First-principles data

Q: What does PBEsol on r2SCAN geometries give for 1/2[1-10](111) slip in InP (F-43m) (in the shuffle set, under 2% compressive biaxial strain in the plane) (remark: not checked against measurements)?
A: The unstable stacking fault energy (also relaxed sideways) is 727 mJ/m².

Task: estimate the PBEsol on r2SCAN geometries result for slip along [001] on the (110) plane of CuPd (Pm-3m) (remark: not checked against measurements).
Answer: unstable stacking fault energy (relaxed only along the normal) 1067 mJ/m²

Task: estimate the PBEsol on r2SCAN geometries result for 1/3[-12-10](10-10) slip in AlN (P63mc) (between atomic planes 1.79 Å apart, with 2×10²⁰ free electrons per cm³) (remark: not checked against measurements).
Answer: unstable stacking fault energy (relaxed only along the normal) 2442 mJ/m²

Q: What does PBEsol on r2SCAN geometries give for 1/6[11-2](111) slip in BAs (F-43m) (in the glide set, with 10×10²⁰ free holes per cm³) (remark: not checked against measurements)?
A: The unstable stacking fault energy (relaxed only along the normal) is 2078 mJ/m² and the fault energy after the whole slip (relaxed only along the normal) is 27.9 mJ/m².

Task: estimate the HSE06 on r2SCAN geometries result for 1/3[-1-123](11-22) slip in GaP (P63mc) (between atomic planes 1.23 Å apart) (remark: not checked against measurements).
Answer: unstable stacking fault energy (relaxed only along the normal) 2139 mJ/m²

Q: What does r²SCAN give for slip along [001] on the (110) plane of CuZn (Pm-3m) (remark: not checked against measurements)?
A: The unstable stacking fault energy (relaxed only along the normal) is 1022 mJ/m², the fraction of the slip at the energy's maximum (relaxed only along the normal) is 0.5 and the greatest restoring stress (relaxed only along the normal) is 11.19 GPa.

Q: What does r²SCAN give for 1/3[2-1-10](01-10) slip in VSi2 (P6222) (between atomic planes 0.64 Å apart) (remark: not checked against measurements; this method probably overstates the magnetism)?
A: The unstable stacking fault energy (relaxed only along the normal) is 2929 mJ/m², the fraction of the slip at the energy's maximum (relaxed only along the normal) is 0.25 and the greatest restoring stress (relaxed only along the normal) is 42.52 GPa.

Q: What does LDA on r2SCAN geometries give for slip by 1/6[11-2] on (111) in TiAl (P4/mmm) (under 2% compressive biaxial strain in the plane) (remark: not checked against measurements)?
A: The unstable stacking fault energy (relaxed only along the normal) is 316 mJ/m² and the fault energy after the whole slip (relaxed only along the normal) is 194 mJ/m².

Task: estimate the PBEsol on r2SCAN geometries result for slip by 1/2[1-10] on (111) in InSb (F-43m) (in the shuffle set, under 3% compressive strain along the plane's normal, counting the work against that constant stress) (remark: not checked against measurements).
Answer: unstable stacking fault energy (also relaxed sideways) 489 mJ/m²

Q: What does r²SCAN give for 1/2[1-11](121) slip in CuAl2 (I4/mcm) (between atomic planes 1.17 Å apart) (remark: not checked against measurements)?
A: The unstable stacking fault energy (relaxed only along the normal) is 1047 mJ/m², the fraction of the slip at the energy's maximum (relaxed only along the normal) is 0.69 and the greatest restoring stress (relaxed only along the normal) is 11.01 GPa.

Q: What does LDA on r2SCAN geometries give for 1/2[1-10](111) slip in AlAs (F-43m) (in the shuffle set, under 2% compressive biaxial strain in the plane) (remark: not checked against measurements)?
A: The unstable stacking fault energy (relaxed only along the normal) is 980 mJ/m².

Q: What does LDA on r2SCAN geometries give for 1/3[-12-10](10-10) slip in BN (P63mc) (between atomic planes 0.73 Å apart, between its closer planes) (remark: not checked against measurements)?
A: The unstable stacking fault energy (also relaxed sideways) is 3600 mJ/m².

Q: What does HSE06 on r2SCAN geometries give for slip by 1/2[1-10] on (111) in AlSb (F-43m) (in the shuffle set, with 2×10²⁰ free holes per cm³) (remark: not checked against measurements)?
A: The unstable stacking fault energy (also relaxed sideways) is 930 mJ/m².

Task: estimate the PBEsol on r2SCAN geometries result for slip by 1/2[1-10] on (111) in Ge (Fd-3m) (in the shuffle set, with 2×10²⁰ free holes per cm³) (remark: not checked against measurements).
Answer: unstable stacking fault energy (relaxed only along the normal) 1205 mJ/m²

Task: estimate the PBEsol on r2SCAN geometries result for 1/3[2-1-10](0001) slip in Zn (P63/mmc) (remark: not checked against measurements).
Answer: unstable stacking fault energy (also relaxed sideways) 151 mJ/m²

Q: What does RPBE on r2SCAN geometries give for slip by 1/6[11-2] on (111) in Pd (Fm-3m) (under 2% tensile biaxial strain in the plane) (remark: not checked against measurements)?
A: The unstable stacking fault energy (relaxed only along the normal) is 221 mJ/m² and the fault energy after the whole slip (relaxed only along the normal) is 141 mJ/m².